Simulation summary

transition-state theory on PBEsol with r2SCAN+rVV10's prefactor run on single Co adatom on the Cu(100) surface whose outermost layer is one-quarter Bi (remark: not checked against measurements; the adatom is metastable, as it's lower once it enters or rearranges the surface; the added element's arrangement is assumed; the prefactor is assumed, and may be tenfold off; only a scale, as the barrier is under 3 kT) finished: per-path rate constant for adatom exchange with a surface atom at 250 °C = 2.4e+11 s⁻¹, per-path rate constant for adatom exchange with a surface atom at 400 °C = 4.3e+11 s⁻¹